Simulation summary

## monoclinic zirconium tin titanium telluride ZrSn2TiTe8 (C2/m)
HSE06+D3(BJ) results
remark: doubtful: it includes the strain energy of another functional's geometry
energy of mixing from Zr3TiTe8 and Sn3TiTe8 in the R-3m structure: 18.02 meV/atom